Calculated properties

ordered W0.25Mo0.75S1.5Te0.5 (space group Imm2, orthorhombic), -3% (010) biaxial strain | PET-OMAD-S+D3(BJ) (machine-learned potential) | energy relative to the unstrained cell: 25.53 meV/atom | mean in-plane stress, positive in tension: -7.960 GPa
Al2O3 (space group R-3, rhombohedral), (0001)-plane biaxial strain: -4.5%, cell clamped out of plane | PBEsol | energy relative to the unstrained cell: 71.14 meV/atom | mean in-plane stress, positive in tension: -30.80 GPa
Hf3Nb2C5 (space group R-3m), +0.8% biaxial strain in the (0001) plane | MACE-MPA-0 (machine-learned potential) | energy relative to the unstrained cell: 2.753 meV/atom | mean in-plane stress, positive in tension: 4.535 GPa
In7NP3As3 (space group Imm2, orthorhombic), -0.75% (001) biaxial strain | GFN1-xTB (tight binding) | energy relative to the unstrained cell: 0.618 meV/atom | mean in-plane stress, positive in tension: -0.510 GPa
HfZrTiN3 (space group Imm2, orthorhombic), -1% (001) biaxial strain | PET-OMAD-S (machine-learned potential) | energy relative to the unstrained cell: 3.286 meV/atom | mean in-plane stress, positive in tension: -4.987 GPa
ordered Hf0.25Zr0.25Ti0.5O2 (space group Pm, monoclinic), +2% axial strain along [001] at fixed cross-section | PBE | energy relative to the unstrained cell: 2.781 meV/atom | uniaxial stress, positive in tension: 2.604 GPa
ordered Mg0.5Zn0.5Sc2Se4 (space group F-43m, cubic), -3% (001) biaxial strain | MACE-MPA-0 (machine-learned potential) | energy relative to the unstrained cell: 9.579 meV/atom | mean in-plane stress, positive in tension: -2.084 GPa
ordered Mg0.5Zn0.5O (space group P3m1, trigonal), (10-10)-plane biaxial strain: +2%, cell clamped out of plane | rigid-ion Morse (force field) | energy relative to the unstrained cell: 7.906 meV/atom | mean in-plane stress, positive in tension: 5.115 GPa
PbSi3Ge4 (space group Amm2, orthorhombic), [001], [010] shear strain component = +6.75% | PBE (remark: doubtful) | energy relative to the unstrained cell: 14.59 meV/atom
ScHf4N5 (space group I4/m), -3% uniaxial strain along [110] | SevenNet-l3i5 (machine-learned potential) | energy relative to the unstrained cell: 10.86 meV/atom | uniaxial stress, positive in tension: -10.06 GPa
In4AlGaAs4Sb2 (space group P3m1, trigonal), uniaxially strained by -2.4% along [1-100] | r2SCAN | energy relative to the unstrained cell: 4.290 meV/atom | uniaxial stress, positive in tension: -1.951 GPa
vacancy-ordered double perovskite Cs2TeCl6 (space group Fm-3m), -1% biaxial strain in the (001) plane | PBEsol | energy relative to the unstrained cell: 0.382 meV/atom | mean in-plane stress, positive in tension: -0.199 GPa
In2GaAlO6 (space group R3), +1.6% biaxial strain in the (0001) plane | SevenNet-0 (machine-learned potential) | energy relative to the unstrained cell: 6.446 meV/atom | mean in-plane stress, positive in tension: 5.655 GPa
Pb3SnS4 (space group P4/mmm, tetragonal), +0.8% (110) biaxial strain | optB88-vdW | energy relative to the unstrained cell: 1.331 meV/atom | mean in-plane stress, positive in tension: 1.115 GPa
ilmenite-type MnTiO3, +2% axial strain along [0001] at fixed cross-section | MACE-MPA-0 (machine-learned potential) | energy relative to the unstrained cell: 3.459 meV/atom | uniaxial stress, positive in tension: 4.820 GPa
LiLa4AuO8 (space group Cmmm, orthorhombic), uniaxially strained by +3% along [001] | PET-OMat-S (machine-learned potential) | energy relative to the unstrained cell: 9.275 meV/atom | uniaxial stress, positive in tension: 6.628 GPa